| crystal | system | functional | remark | a_iso for ⁶⁹Ga [MHz] | ⁶⁹Ga principal hyperfine coupling (smallest in magnitude) [MHz] | principal ⁶⁹Ga HFCC (middle in magnitude) [MHz] | largest-magnitude ⁶⁹Ga A-tensor principal component [MHz] |
|---|---|---|---|---|---|---|---|
| non-crystalline In–Ga–Zn oxide with [In]:[Ga]:[Zn] = 1:4:1 | Ga atom (neighbours O at 1.88, 1.90, 1.94 and 2.34 Å; nearest metal Zn at 2.84 Å; 1.65 Å from the defect) with the most spin in its sphere at an O vacancy (charge +1; the missing O was bonded to 2 Ga and 1 Zn; nearest metals Ga at 1.7 Å, Zn at 1.7 Å, Ga at 2.9 Å, Ga at 3.1 Å and Ga at 3.3 Å) | r2SCAN | not checked against measurements; a learned potential made the glass; this method's Ga and In couplings were 30 to 70% too small in two measured radicals; the isotropic part lacks core polarization; this form is never the stable one in HSE06 | 2391 | 2332 | 2335 | 2506 |